{"formula": "HfSn2GeO8", "sg": "P-4m2", "case": "N substituting for O (next to 1 Hf and 2 Sn), 1 in 16", "xc": "HSE", "calculated max. energy gap near E_F [eV]": 2.662, "calculated energy separation between the highest filled and lowest empty states [eV]": 2.662, "net spin magnetization integrated over the cell [μ_B]": 1, "maximum local spin moment [μ_B]": 0.595}
{"formula": "orthorhombic Al4 As3 Ga1 P2", "sg": "Imm2", "xc": "HSE", "calculated max. energy gap near E_F [eV]": 2.092, "calculated energy separation between the highest filled and lowest empty states [eV]": 2.092}
{"formula": "cubic C6 Co1 Cs2 Li1 N6", "sg": "Fm3̄m", "xc": "HISS", "calculated max. energy gap near E_F [eV]": 7.718, "calculated energy separation between the highest filled and lowest empty states [eV]": 7.718}
{"formula": "tetragonal Br1 F4 Li1", "sg": "I4̄", "case": "neutral Brᵢ defect, 48-atom host supercell", "xc": "mTASK", "remark": "doubtful", "calculated max. energy gap near E_F [eV]": 1.614}
{"formula": "orthorhombic Al3 As2 In1 Sb2", "sg": "Cmm2", "case": "neutral Vac_In defect, 32-atom host supercell", "xc": "HSE", "calculated max. energy gap near E_F [eV]": 0.355, "calculated energy separation between the highest filled and lowest empty states [eV]": 0.000}
{"formula": "monoclinic Pb3 S4 Se1 Sn2", "sg": "C2", "case": "Bi_Pb defect (site 3 of 3), 1 out of 15", "xc": "HSE", "remark": "doubtful: the cells may differ in a second way, such as a distortion that only some of them made, so their differences needn't come from the stated change", "calculated max. energy gap near E_F [eV]": 0.399}
{"formula": "NiAs-type MgTe", "sg": "P63/mmc", "case": "Ru substituting for Mg, 1 in 24", "xc": "HSE", "calculated max. energy gap near E_F [eV]": 1.480, "calculated energy separation between the highest filled and lowest empty states [eV]": 1.480, "measured": "undoped MgTe (phase not stated): band gap = 3.49 eV"}
{"formula": "trigonal Ba3 O9 Sr1 Ta2", "sg": "P3̄m1", "case": "Ir_Ta defect, 1 out of 4", "xc": "AM05", "calculated max. energy gap near E_F [eV]": 1.951, "calculated energy separation between the highest filled and lowest empty states [eV]": 0.000}
{"formula": "orthorhombic Al1 La1 O6 Y2", "sg": "Pmn2₁", "case": "Lu_La defect, 1 out of 4", "xc": "RS-DDH", "calculated max. energy gap near E_F [eV]": 5.739, "calculated energy separation between the highest filled and lowest empty states [eV]": 5.739}
{"formula": "Sb2 Se1 Te2", "case": "neutral Vac_Sb defect (next to 2 Se and 4 Te) in a sheet, 20-atom host supercell", "xc": "HSE", "calculated max. energy gap near E_F [eV]": 0.281, "calculated energy separation between the highest filled and lowest empty states [eV]": 0.000}
{"formula": "3R beta-CuCNS", "sg": "R3m", "case": "vanadium incorporated on the copper sublattice, dopant: V, 6.25%", "xc": "HSE12s", "remark": "doubtful", "calculated max. energy gap near E_F [eV]": 1.920, "measured": "CuCNS (β, R3m): optical gap = 3.6 eV (p-type, absorption edge at 345 nm, diffuse reflectance)"}
{"formula": "triclinic Cl1 Lu1 O4 W1", "sg": "P1̄", "case": "F_Cl defect, 1 out of 4", "xc": "HSE", "calculated max. energy gap near E_F [eV]": 4.803, "calculated energy separation between the highest filled and lowest empty states [eV]": 4.803}